DFT results

Within ωB97M-V/SMD//B3LYP-D4, the aqueous cleavage of the Si-N bond of Si(OSiH3)(NH2)2-NHSiH3 (a cluster model of silicon oxynitride) by H3PO4 with H3O⁺ (3 further explicit waters, etchant at 1 mol/L, its parts already together, associative path) (remark: this method missed its lab check) is found to have an electronic energy of the sixth intermediate relative to the separated reactants (adduct) of -217.1 kJ/mol, an electronic energy of the seventh transition state relative to the separated reactants (Si-N breaks) of -175.1 kJ/mol and an Eel(product complex) − Eel(separated reactants) of -225.1 kJ mol⁻¹.